DFT results

r²SCAN run on amorphous oxide with a metal composition of In:Ga:Zn = 1:3:6, Zn atom (neighbours O at 1.91, 2.04 and 2.08 Å; nearest metal Zn at 2.58 Å; 2.01 Å from the defect) with the most spin in its sphere at an O vacancy holding one H (charge 0; as H on metal; the missing O was bonded to 4 Zn; nearest metals Zn at 2.0 Å, Zn at 2.0 Å, Zn at 2.0 Å, Zn at 2.2 Å and Zn at 3.2 Å) (remark: a learned potential made the glass; it may ionize in a larger cell; this form is never the stable one in HSE06) finished: s-channel spin population in the atom's projector augmented-wave sphere = 0.090 electrons, p component of the local spin magnetization in the PAW sphere = 0.064 electrons, on-site d spin population (PAW sphere) = 0.002 electrons
HSE06 on r²SCAN geometries run on a-In-Zn-O (cation ratio In:Zn = 1:3), H atom (neighbours Zn at 1.63 Å (which has 3 O), Zn at 1.86 Å (3 O), In at 2.30 Å (5 O); nearest O at 2.76 and 2.89 Å; H at 1.98 Å) at an O vacancy holding two H (charge +1; as two H on metals; the missing O was bonded to 1 In and 3 Zn; nearest metals Zn at 1.9 Å, Zn at 2.1 Å, Zn at 2.2 Å, In at 2.4 Å and Zn at 3.0 Å) (remark: a learned potential made the glass; the structure isn't a minimum in HSE06; this form is never the stable one in HSE06) finished: s-channel spin population in the atom's projector augmented-wave sphere = 0.066 electrons
r²SCAN run on amorphous InGaZnO4 of low density (5.24 g/cm³), Ga atom (neighbours O at 1.82, 1.85 and 1.86 Å; nearest metal Zn at 3.05 Å; 3.14 Å from the defect) with the most spin in its sphere at an O vacancy (charge +1; the missing O was bonded to 2 In and 1 Ga; nearest metals In at 2.4 Å, In at 2.5 Å, Ga at 3.1 Å, Ga at 3.1 Å and In at 3.5 Å) (remark: a learned potential made the glass; this form is never the stable one in HSE06) finished: s-channel spin population in the atom's projector augmented-wave sphere = 0.100 electrons, p component of the local spin magnetization in the PAW sphere = 0.103 electrons, on-site d spin population (PAW sphere) = 0.009 electrons
LAK on r²SCAN geometries run on a-In-Ga-O (cation ratio In:Ga = 1:1), Ga atom (neighbours O at 1.87, 1.88, 1.97 and 2.16 Å; nearest metal Ga at 2.64 Å; 1.68 Å from the defect) with the most spin in its sphere at an O vacancy (charge +1; the missing O was bonded to 1 In and 2 Ga; nearest metals Ga at 1.7 Å, Ga at 2.0 Å, In at 2.3 Å, In at 3.5 Å and In at 3.5 Å) (remark: a learned potential made the glass; this form is never the stable one in HSE06) finished: s-channel spin population in the atom's projector augmented-wave sphere = 0.076 electrons, p component of the local spin magnetization in the PAW sphere = 0.075 electrons, on-site d spin population (PAW sphere) = 0.009 electrons
HSE06 on r²SCAN geometries run on a-Ga-Zn-O (cation ratio Ga:Zn = 1:1), O atom (neighbours Ga at 1.87 Å (which has 5 O), Zn at 1.92 Å (4 O), Zn at 1.95 Å (4 O); 5.95 Å from the defect) at an O vacancy holding one H (charge 0; as H on metal; the missing O was bonded to 2 Ga and 1 Zn; nearest metals Zn at 1.8 Å, Ga at 1.9 Å, Zn at 2.5 Å, Ga at 2.8 Å and Ga at 3.3 Å) (remark: a learned potential made the glass; this form is never the stable one in HSE06) finished: s-channel spin population in the atom's projector augmented-wave sphere = 0.009 electrons, p component of the local spin magnetization in the PAW sphere = 0.059 electrons
r²SCAN run on a-In-Zn-O (cation ratio In:Zn = 1:5), H atom (neighbours Zn at 1.69 Å (which has 4 O), Zn at 1.73 Å (3 O); nearest O at 2.31 and 2.50 Å) at interstitial H (charge 0; as H on metal; nearest metals Zn at 1.7 Å, Zn at 1.7 Å, Zn at 2.4 Å, Zn at 2.7 Å and Zn at 2.8 Å) (remark: a learned potential made the glass; this form is never the stable one in HSE06) finished: s-channel spin population in the atom's projector augmented-wave sphere = 0.139 electrons
HSE06 on r²SCAN geometries run on amorphous oxide with a metal composition of In:Ga:Zn = 3:1:1, O atom (neighbours In at 2.03 Å (which has 4 O), In at 2.08 Å (4 O), In at 2.16 Å (6 O); 3.47 Å from the defect) at an O vacancy (charge +1; the missing O was bonded to 3 In and 1 Ga; nearest metals Ga at 1.7 Å, In at 2.2 Å, In at 2.5 Å, In at 2.9 Å and In at 3.4 Å) (remark: a learned potential made the glass; this form is never the stable one in HSE06) finished: s-channel spin population in the atom's projector augmented-wave sphere = 0.006 electrons, p component of the local spin magnetization in the PAW sphere = 0.062 electrons
r²SCAN run on a-In-Zn-O (cation ratio In:Zn = 1:1), In atom (neighbours O at 2.10, 2.11, 2.13, 2.32 and 2.53 Å; nearest metal Zn at 3.10 Å; 2.11 Å from the defect) at an O vacancy (charge +1; the missing O was bonded to 1 In and 2 Zn; nearest metals Zn at 1.7 Å, Zn at 1.9 Å, In at 2.1 Å, Zn at 3.4 Å and Zn at 3.5 Å) (remark: a learned potential made the glass; this form is never the stable one in HSE06) finished: s-channel spin population in the atom's projector augmented-wave sphere = 0.010 electrons, p component of the local spin magnetization in the PAW sphere = 0.020 electrons, on-site d spin population (PAW sphere) = 0.008 electrons